crystal  case  method  remark  Ga 1s binding energy shift in the initial-state approximation, relative to the Ga mean in the pristine film [eV]  Ga 1s BE shift (initial state only, same atom, defective minus pristine) [eV]
low-density a-InGaZnO4 model with ρ = 5.53 g·cm⁻³  Ga atom (bonded to 5 O; 3.53 Å from the defect) at interstitial H (charge +1; as a hydroxyl; nearest metals Zn at 2.5 Å, Zn at 2.5 Å, In at 2.8 Å, Zn at 3.4 Å and In at 3.5 Å)  r2SCAN  not checked against measurements; a learned potential made the glass; without the cell's charged background, about 0.2 eV higher per unit of positive charge; with the core hole its sign may differ  0.54  0.03